With HSE06 ΔSCF on r²SCAN geometries, we obtain for the nearest metal to an H on metal at an O vacancy holding one H (charge +1) in a-In-Zn-O (cation ratio In:Zn = 2:1) (remark: not checked against measurements; a learned potential made the glass; some sites aren't minima in HSE06; some sites include a lasting rearrangement of the glass) a site-to-site variation (1σ) in the In 3d core-level shift across the 17 sites where the atom in question is In of 0.27 eV.
With RPBE on rescaled rev-vdW-DF2 geometries, we obtain for Sb in place of one Si atom in the top plane of the Si/Ti-terminated Ti5Si3(0001) surface (remark: the same calculation in rev-vdW-DF2 missed its lab check on pure metals) a ΔE$_{sub}$ (Sb from SbH$_3$(g) − 3/2 H$_2$(g), Si to Si(s)) of -1.53 eV and an energy of segregation from the corresponding site 5.1 Å deep to this site (negative if favorable) of -1.59 eV.
Calculations on a Co-on-Ti substitution in anatase TiO$_2$ [I4$_1$/amd] with DD-RSH-CAM (remark: a further charge may be stable; this method missed its lab check) yield a maximum stable charge state of 4 e.
Calculations on CH$_3$CH$_2$OH* → CH$_3$CHOH* + H* on Ru(0001) precovered with 2.9 tmm nm⁻² (1.02 nm² cell, tmm: trimethylenemethane) with rev-vdW-DF2 yield a carbon-hydrogen distance in the activated complex (bond being broken) of 1.54 Å, an imaginary frequency of the transition state (magnitude, rigid slab) of 885 cm⁻¹, a net charge on the adsorbate at the saddle point (Bader partitioning) of -0.20 e and a ΔE$_{ZPE}$‡ for the forward reaction of -0.16 eV.
With HSE06, we obtain for a Ge dangling bond (backed by three Ge) with added F near the interface of GeO2 on Ge(001) (model 2) (Ge side of interface 1, d = 2.3 Å) (remark: one site in one model; the site was built around H, so may be tight; a lower structure may be missing; not checked against measurements) a binding energy referenced to interstitial fluorine 8.8 Å inside the germanium (positive when bound, Fermi level at the germanium valence band edge) of 2.21 eV, a binding energy relative to interstitial F at a depth of 8.8 Å in the Ge (positive if bound) with the Fermi level at Ge midgap of 1.77 eV and a F binding energy referenced to an interstitial site 8.8 Å inside the Ge (Fermi energy at the CBM of Ge, positive if favorable) of 1.10 eV.
Calculations on the H-N pair (H$_{i}$–N$_{As}$) in GaAs (q = 0, S = 1/2, approximately C_3v symmetry) with r²SCAN on HSE06 geometries yield a total arsenic spin population of 0.27 electrons, a total gallium spin population of 0.47 electrons, a total hydrogen spin population of 0.19 electrons and a total nitrogen spin population of 0.08 electrons.
Calculations on the etch reaction CuCl2(s) + 2 iPrOH(g) → Cu(OiPr)2(g) + 2 HCl(g) of CuCl$_2$ bulk [C2/m] with HSE06-D3(BJ)//r²SCAN+rVV10 (remark: only r2SCAN+rVV10 has a lab check's verdict) yield an overall reaction energy, normalized per atom removed of 3.60 eV.
With optB88-vdW//rev-vdW-DF2, we obtain for SiH3Cl adsorbed on Ni/Si-terminated NiSi(111) precovered with 1.9 acac per nm² (1.54 nm² cell, acac: acetylacetonate) (remark: the same calculation in rev-vdW-DF2 missed its lab check on clean surfaces) an adsorbate binding energy (negative = attractive) of -0.57 eV.